Computed values

We ran vdW-DF-cx on the (001) FeCo2 surface (space group Cmcm, no. 63) (10.2 Å film) and found that its net spin moment is 1.86 μB/atom.
When Co (Fm-3m) is measured, the saturation moment per atom is 1.7 μB (close-packed cubic). We ran SCAN on fcc cobalt and found that its net spin moment is 1.80 μB/atom.